{"compound": "HgSO4", "space_group": "Pmn21", "method": "PBEsol", "incompressibility [GPa]": 64}
{"compound": "Cs3BrI2", "space_group": "C2/m", "method": "PBE+D3(BJ)", "incompressibility [GPa]": 13}
{"compound": "La2Cl3I3", "space_group": "Amm2", "method": "PBE+D3(BJ)", "incompressibility [GPa]": 26}
{"compound": "Al6CuIrMo", "space_group": "I4mm", "method": "PET-OMat-S (machine-learned potential)", "incompressibility [GPa]": 106}
{"compound": "PbSi2N4", "space_group": "P21/m", "method": "PET-OMAD-S (machine-learned potential)", "incompressibility [GPa]": 170}
{"compound": "ZnTaO3", "space_group": "Pm-3m", "method": "SevenNet-0 (machine-learned potential)", "incompressibility [GPa]": 193}
{"compound": "Si5Ge3Sn2", "space_group": "R3m", "method": "GFN1-xTB (tight binding)", "incompressibility [GPa]": 72}
{"compound": "CaFe2PbO6", "space_group": "P4/mmm", "method": "PET-OMat-S (machine-learned potential)", "incompressibility [GPa]": 132}
{"compound": "BaAu2Se2", "space_group": "I4/mmm", "method": "PBEsol", "incompressibility [GPa]": 68}
{"compound": "rock-salt ZrC", "space_group": "Fm-3m", "method": "LDA", "incompressibility [GPa]": 249, "observed": "bulk modulus 220 GPa (single crystal, 298 K)"}
{"compound": "PbGaCo4Mn2", "space_group": "R-3m", "method": "MACE-MPA-0 (machine-learned potential)", "incompressibility [GPa]": 157}
{"compound": "MgZn3S4", "space_group": "P3m1", "method": "PET-MAD-S 1.6+D3(BJ) (machine-learned potential)", "incompressibility [GPa]": 73}
{"compound": "LaCuTi2O6", "space_group": "P4/mmm", "method": "PBE", "incompressibility [GPa]": 185}
{"compound": "AgSi4", "space_group": "Fmmm", "method": "PET-MAD-S 1.6 (machine-learned potential)", "incompressibility [GPa]": 92}
{"compound": "B2NP", "space_group": "P-4m2", "method": "PBE", "incompressibility [GPa]": 221}
{"compound": "cubic HfO2", "space_group": "Fm-3m", "method": "PBE", "incompressibility [GPa]": 252, "observed": "HfO2 (PbCl2 type, Pnma): bulk modulus 340 GPa"}